Within HSE, the carbon interstitial (C$_{\mathrm{i}}$) in wurtzite AlN (charge +3, spin 1/2, about C3v symmetry, nucleus: N with 1 C at 1.47 Å and 3 Al at 1.94 to 2.01 Å, 1.47 Å from the atom with the most spin, mean of 3 alike) (remark: this charge is never the stable one; a lower, rearranged state exists) is found to have a ¹⁴N Fermi contact hyperfine constant of 8.77 MHz, a ¹⁴N anisotropic hyperfine constant b (A∥ = a + 2b) of 4.97 MHz, an e²Qq/h (¹⁴N) of 3.42 MHz, a η$_{EFG}$ of 0.22, a spin density integrated over the atom's Voronoi cell of 0.090 electrons and a local s-channel spin population (PAW-sphere projection) of 0.004 electrons. Within transition-state theory on r2SCAN+rVV10, the reaction O-H* + SiMe3(NMe2) → O-SiMe3* + HNMe2 (SiMe3(NMe2) = (dimethylamino)trimethylsilane) on OH-terminated a-WO$_3$ (4.1 OH/nm²) as a model for tungsten native oxide (10 Pa gas pressure, 1.46 nm² cell) (remark: this method missed its lab check on sticking probabilities; a higher saddle may lie on the way; a lower path may exist; no saddle was found; one patch of a glass that a learned potential made; with estimated vibrations) is found to have a log₁₀ of the net reaction rate per surface site (s⁻¹) at 150 °C, side reactions ignored of 4.4, a log₁₀ of the net reaction rate per surface site (s⁻¹) at 250 °C, side reactions ignored of 4.3, a log₁₀ of the net reaction rate per surface site (s⁻¹) at 350 °C, side reactions ignored of 4.0 and a log₁₀ of the net reaction rate per surface site (s⁻¹) at 450 °C, side reactions ignored of 3.6. A Zn atom (bonded to 4 O; 3.53 Å from the defect) at an O vacancy (charge 0; the missing O was bonded to 2 In and 2 Zn; nearest metals In at 2.0 Å, Zn at 2.0 Å, Zn at 2.1 Å, In at 2.4 Å and Zn at 3.4 Å) in indium zinc oxide (amorphous, 1 In per 2 Zn) was studied in r²SCAN (remark: such values missed their lab check; a learned potential made the glass; it may ionize in a larger cell; the sign means little, as η is near 1), where its ⁶⁷Zn C_Q equals 20.0 MHz and its quadrupolar asymmetry equals 0.92. The reaction Al* + 3 F* + 3 HBr(g) → Al vacancy + AlBr3(g) + 3 HF(g) at a top Al atom (originally bonded to 2 O and 2 F) on amorphous Al$_2$O$_3$ (7.2 F nm⁻²) (surface unit cell of 1.11 nm²) was studied in ωB97M-V//r2SCAN+rVV10 (remark: r2SCAN+rVV10 missed its lab check on which materials etch; one patch of a glass that a learned potential made; the surface is metastable, as it has a lower form), where its overall energy of reaction per atom etched equals 3.81 eV. Within RPBE + defect scattering theory, the oxygen interstitial (O$_{\mathrm{i}}$) in cubic Al (Fm$\bar{3}$m) is found to have a specific residual resistivity (dilute limit) of 2.99 μΩ cm per at.%. Within ωB97M-V//ωB97X-D3(BJ), the gas-phase dissociation GeH2(OMe)⁺ → GeH2 + OCH3⁺ (rearranged) (remark: not checked against measurements) is found to have an energy of dissociation at 0 K of 2.43 eV. Within HSE06 + Boltzmann transport with a constant mean free path, tetragonal CaGa$_2$Al$_2$ intermetallic (I4/mmm) (r2SCAN-relaxed structure) (remark: the same calculation in r2SCAN missed its lab check; the mean Hall coefficient's sign depends on the scattering that is assumed; so anisotropic that a polycrystal's value can lie far from the mean) is found to have an ordinary Hall coefficient for B ∥ a and ω$_{cτ}$ ≪ 1 at 295 K (R$_H$ < 0 for electrons) of 1.67 ×10⁻¹⁰ m³/C, an initial slope dρ_H/dB of the ordinary Hall resistivity at 295 K for B ∥ c (negative if electron-like) of -2.99 ×10⁻¹⁰ m³/C and a direction-averaged ordinary low-field Hall coefficient R$_H$ at 295 K (negative for electrons) of 0.115 ×10⁻¹⁰ m³/C. A Ga atom (bonded to 4 O; 3.49 Å from the defect) at interstitial H (charge -1; as a hydroxyl; nearest metals Ga at 2.4 Å, Zn at 2.5 Å, Zn at 2.5 Å, Zn at 2.6 Å and Zn at 3.0 Å) in amorphous Ga-Zn oxide (Ga:Zn = 1:2) was studied in HSE06 on r2SCAN geometries (remark: such values missed their lab check; a learned potential made the glass; it may ionize in a larger cell; metals trap two of the electrons, and in HSE06 such forms are almost never as stable as charge +1), where its NQCC C_Q for Ga-71 equals 25.8 MHz. An O atom (bonded to 1 In and 3 Zn; 2.52 Å from the defect) at interstitial H (charge -1; as a hydroxyl; nearest metals Zn at 2.4 Å, Zn at 2.4 Å, In at 2.6 Å, Zn at 2.7 Å and Zn at 2.7 Å) in amorphous In-Ga-Zn oxide (In:Ga:Zn = 1:3:6) was studied in LAK on r2SCAN geometries (remark: such values missed their lab check; a learned potential made the glass; metals trap two of the electrons, and in HSE06 such forms are almost never as stable as charge +1), where its C_Q (e²qQ/h) of ¹⁷O equals 1.17 MHz. Within RPBE on r2SCAN geometries, vacancy-mediated molybdenum diffusion in cubic CoSi$_2$ (cobalt silicide) (Fm$\bar{3}$m) (replacing cobalt, paired with a vacancy on the Co sublattice, rich limits from elemental solids or vacancy formation energy falling to zero, secondary compounds ignored) (remark: the same calculation in r2SCAN missed its lab check; a structure wasn't relaxed in its final electronic state; an upper bound; diffusion in real samples may be far faster) is found to have a Co-rich activation energy for diffusion via equilibrium vacancies of 3.48 eV and a Si-rich activation energy for diffusion via equilibrium vacancies of 2.24 eV. The reaction HF(g) → HF(surface, split or whole) on OH-bearing a-SiO$_2$ + 4.1 HF(ads)/nm² in a rearranged geometry (surface unit cell of 1.45 nm²) was studied in r2SCAN+rVV10 (remark: not checked against measurements; a rebuilt layer, which a real surface needn't reach; one patch of a glass that a learned potential made), where its average reaction energy from zero to this coverage equals -0.96 eV and its incremental reaction energy, averaged from 2.8 per nm² up to this coverage equals -0.84 eV. Within rev-vdW-DF2, CH$_3$CH$_2$CH* → CH$_3$CH$_2$C* + H* on Mo(321) (remark: this method missed its lab check) is found to have an activation energy from the adsorbed reactant of 0.26 eV. Within r2SCAN with semicore states, a Zn atom (bonded to 4 O at 1.92 to 2.01 Å) in gallium zinc oxide (amorphous, 1 Ga per 5 Zn) (defect-free, melt-quenched sample 1) (remark: such values missed their lab check; a learned potential made the glass; the sign means little, as η is near 1) is found to have a ⁶⁷Zn C_Q of -15.5 MHz. Within r2SCAN-D4//ωB97X-D3(BJ), the gas-phase dissociative electron attachment e⁻ + SiMe2F2 → SiMeF2⁻ + CH3 (remark: not checked against measurements) is found to have a thermochemical reaction threshold ΔE(0 K) of 2.48 eV. Within HSE, an antimony atom occupying an yttrium lattice site (Sb$_{\mathrm{Y}}$) in cubic Y$_2$O$_3$ (Ia$\bar{3}$) (8a site, CN = 6 (O), d$_{avg}$ = 2.28 Å) is found to have a r$_{min}$(Sb–O), charge state q = +2 of 2.02 Å, a Sb dopant offset from the lattice site at q = +2 of 0.00 Å, a r$_{min}$(Sb–O), charge state q = 0 of 2.12 Å, a Sb dopant offset from the lattice site at q = 0 of 0.07 Å, a r$_{min}$(Sb–O), charge state q = -2 of 2.25 Å and a Sb dopant offset from the lattice site at q = -2 of 0.83 Å. Within r2SCAN+rVV10, a shorted capacitor of polar (Pca21) Hf0.5Zr0.5O2 (001) between RhAl(110) electrodes (8 cation planes thick, ordered alloy, CsCl-type RhAl strained to fit the film, abrupt single-domain model, polarization counted from cubic fluorite, at the interface that the polarization points toward) (remark: not checked against measurements) is found to have a 2D density of O(film)···Al(electrode) close contacts of 3.8 per nm², a minimum d(O–Al) across the interface (film O, electrode Al) of 1.83 Å, an average O(film)–Al(electrode) bond length of 1.91 Å, a 2D density of O(film)···Rh(electrode) close contacts of 2.5 per nm², a minimum d(O–Rh) across the interface (film O, electrode Rh) of 2.16 Å and an average O(film)–Rh(electrode) bond length of 2.20 Å.